DFT-r2SCAN predicts that trigonal SrMn2Sb2 in P-3m1, no. 164 ((0001) in-plane biaxial strain of -1%) (remark: not the ground state; doubtful: it relaxed to a cell whose proportions differ from the given one's by over 8%) has a volume of 28.7 Å3/atom.
HSE06+D3(BJ) gives monoclinic In2Ga2Se3Te in Cm, no. 8 ((100) in-plane biaxial strain of +2%, no out-of-plane cell relaxation) a calculated lowest direct bandgap of 0.848 eV, a strain energy per atom of 7.193 meV per atom and an average in-plane stress (tensile positive) of 2.038 GPa.
DFT-r2SCAN gives orthorhombic In4GaAs5 in Imm2, no. 44 a lowest q = 0 optical phonon frequency ν_opt (minus sign if imaginary) of 47.63 1/cm, an average lattice thermal conductivity at 300 K of 15.31 W/(m·K) and a mean phonon thermal conductivity κ_ph at 300 K, excluding phonon-isotope scattering of 15.34 W/(m·K).
PET-OMAD-S (machine-learned potential) predicts that InAl2NP2 in I-4m2 (+2.25% shear strain between [100] and [001]) has an average lattice thermal conductivity at 300 K of 12.35 W/(m·K), a lattice contribution to the thermal conductivity normal to the c axis at 300 K of 15.59 W/(m·K) and a mean phonon thermal conductivity κ_ph at 300 K, excluding phonon-isotope scattering of 12.37 W/(m·K).
DFT-r2SCAN predicts that GaB4As3PSb in P1 (-0.8% uniaxial strain along [100]) has a strain energy per atom of 0.619 meV per atom and an axial stress under uniaxial loading (tensile positive) of -1.588 GPa.
PBEsol+D3(BJ) predicts that tetragonal In4PN2Sb in P-4m2, no. 115 has a volume of 21.2 Å3/atom.
SevenNet-0 (machine-learned potential) predicts that Ca2ScTaO6 in P4/mmm (remark: without LO-TO splitting) has an ω_max(Γ) of 867 1/cm.
DFT-HSE06 gives rhombohedral BaIr in R-3m, no. 166 (at p = 6 GPa) a calculated band-gap energy of 0.00 eV.
rVV10 gives TaPtSe3Te in Cm a volume of 24.4 Å3/atom.
DFT-PBEsol gives K2NiF4-type Rb2ZnF4 in I4/mmm (remark: without LO-TO splitting) an ω_max(Γ) of 367 1/cm.
DFT-r2SCAN predicts that cubic TiW2 in Fd-3m, no. 227 has a crystallographic density D_x of 13.40 g/cc, an average nearest-neighbor distance of 2.782 Å, a unit-cell parameter a of 7.440 Å and a shortest distance between tungsten and a neighbouring atom of 2.630 Å.
RPA@r²SCAN gives tetragonal TiVN in P4/mmm, no. 123 a formation energy from the elements of -1.08 eV/atom.